Calculated properties

When the band of the Si-O stretch of OH bonded to Al and Si (one mode per cell) at the reacting site after the step O-SiMe3* + AlMe2(OiPr) → O-AlMe(OiPr)* + SiMe4 (earlier: SiMe3(NMe2) binds at O-H and loses NMe2 as HNMe2) on hydroxylated (101) face of α-cristobalite SiO2 with 4.9 OH nm⁻² present as single silanols (1.6 nm² cell) is calculated with PBEsol (remark: not checked against measurements; the product may have lower forms; less sure, as it couples to atoms that were held), the surface-normal component of the infrared intensity per cell is 38 km/mol.